Simulation summary

formula & symmetry & system & functional & net magnetic moment μ [μ_B/atom] \\
\hline
NiCo5Si6 & C2/m, No. 12 & - & BEEF-vdW & 0.14 \\
USbBi & P4/nmm, No. 129 & (001) plane strained biaxially by +2.4% & LDA+SOC & 0.00 \\